Within r2SCAN meta-GGA, YAl2Si2 [P-3m1] is found to have a K_0 of 83 GPa.
NaRh2O4 [Pnma] was studied in r2SCAN meta-GGA, where its first-neighbor distance r(Rh–O) equals 1.99 Å and its first-neighbor distance r(Na–O) equals 2.37 Å.
Zr2Pt3Zn [P4mm] was studied in r2SCAN meta-GGA, where its average QTAIM atomic volume of Zr equals 12.6 Å^3, its average QTAIM atomic volume of Pt equals 21.7 Å^3 and its average QTAIM atomic volume of Zn equals 14.0 Å^3.
MgPd14As [Amm2] was studied in r2SCAN meta-GGA, where its first-neighbor distance r(Pd–As) equals 2.56 Å, its first-neighbor distance r(Mg–Pd) equals 2.64 Å and its minimum Pd–Pd interatomic distance equals 2.70 Å.